Task: estimate the r2SCAN ΔSCF on r2SCAN+rVV10 geometries result for a C atom (in C2H5Ga; bonded to 2 H, C and Ga) of reacted GaEt3 (split into C2H5Ga (on Pt) and 2 × C2H5 (on Pt)) on bare Pt(111) slab (at a coverage of 0.94/nm²) (remark: its lab check passed, but had no case like this; other products may be lower).
Answer: C 1s binding energy (referenced to the Fermi level, calibrated to one measured line) 283.69 eV

Task: estimate the r2SCAN ΔSCF result for a Ti atom (bonded to 4 N at 2.05 to 2.13 Å and 2 O at 2.14 to 2.21 Å; bonded to the added N; in the electrode's outer plane that the polarization points towards) at interstitial N (1.5 Å outside the electrode's outer plane that the polarization points towards) in a stack of orthorhombic Hf₀.₅Zr₀.₅O₂ sandwiched between two TiN(111) electrodes with 5.6 extra O/nm² (remark: atoms' shifts narrowly missed their lab check; one small model of the interface; the oxide has a head-to-head domain wall; includes a wider rearrangement of the stack).
Answer: Ti 2p3/2 BE (vs. EF, calibrated to one measured line) 454.87 eV and EB(Ti 2p) − mean EB(Ti 2p, defect-free electrode interior) -0.28 eV

Q: What does rev-vdW-DF2 give for Rh(100): cyclo[C(CH)CHCHCHCH]* → cyclo[C(C)CHCHCHCH]* + H*?
A: The dTS(C-H), breaking bond is 1.56 Å, the magnitude of the TS imaginary frequency with the slab atoms held fixed is 770 cm-1, the q_ads(TS), net Bader charge is -0.47 e and the ΔZPE‡ (forward) is -0.13 eV.

Task: estimate the r2SCAN result for the Ta_Cu–P_Cu defect pair in Cu (No. 225) (108-atom host supercell) (remark: this method missed its lab check on indium's pairs in Cu and Ag).
Answer: binding energy of the lowest-energy configuration found (positive = attractive) 0.324 eV

Task: estimate the rev-vdW-DF2 on r2SCAN+rVV10 geometries result for the reaction Si-O + HCl → Si-Cl + H-O of one molecule with one Si-O bond in SiOₓ (amorphous, x = 1.5, cell formula Si₄₄O₆₆) (one bond chosen as representative, 1.63 Å long, coordination 4 O at the attacked Si and 2 Si at the leaving O, angle at that O 156°) (remark: barely checked against measurements; the glass is a bond-switching model; probably about 0.2 eV too low, to judge by coupled cluster on molecules).
Answer: saddle-point energy (isolated molecule + pristine glass taken as zero) 1.45 eV and E_act with respect to the molecule's most favorable state next to the bond 1.47 eV

Q: What does PBEsol on r2SCAN geometries give for vacancy-mediated migration of Bi in cobalt silicide CoSi₂ (No. 225) (at a Si lattice site with a paired Si vacancy, rich limits bounded by the pure elements or by spontaneously forming vacancies, no competing compounds included) (remark: the same calculation in r2SCAN missed its lab check; diffusion in real samples may be far faster)?
A: The Q with thermal equilibrium vacancies (Co-rich limit) is 2.02 eV and the Q with thermal equilibrium vacancies (Si-rich limit) is 2.89 eV.

Q: What does HSE06 (partly with r2SCAN force constants) + T-matrix and Boltzmann transport give for Ca on C's site in 3C-SiC (F-43m) (charge +2, Ca relaxed off the site, no free-carrier scattering) (remark: the same calculation in r2SCAN missed its lab check on dopants that give free carriers; the defect's scattering is probably a little low; may not be converged in the phonon mesh; from a small supercell, whose images affect the defect strongly)?
A: The defect concentration for a 10% reduction in lattice thermal conductivity at 300 K is 2e+18 cm⁻³ and the defect concentration for a 50% reduction in lattice thermal conductivity at 300 K is 3.6e+19 cm⁻³.

Task: estimate the HSE06 result for a nearest-neighbor C_{Si}–Hf_{Si} pair in low quartz (SiO₂) (charge +1, spin 1/2, about C1 symmetry, nucleus: O with 2 Si at 1.60 to 1.62 Å, 2.52 Å from the atom with the most spin).
Answer: oxygen-17 hyperfine interaction tensor eigenvalue closest to zero 9.13 MHz, intermediate-magnitude principal value of the ¹⁷O hyperfine tensor 9.17 MHz, largest-magnitude principal value of the ¹⁷O hyperfine tensor -25.6 MHz and core correction A1c to the ¹⁷O Fermi-contact hyperfine coupling 9.44 MHz